First-principles data

formula; system; theory; remark; E_seg, energy with the dopant at the segregated site minus that with it at the film center [eV per Nb]
a free-standing (001) film of 6 cation layers cut from polar orthorhombic (Pca21) ZrO2; polar axis c, 1×2 cell, with 2 × (OH⁻ added on the positive face and H⁺ added on the negative face), doped with 1 Nb for Zr and 1 N for O per 53 Å² cell, dopants in the outermost cation layer at the polarization's negative face; r²SCAN on r²SCAN+rVV10 geometries; the same calculation in r2SCAN+rVV10 missed its lab check; -1.264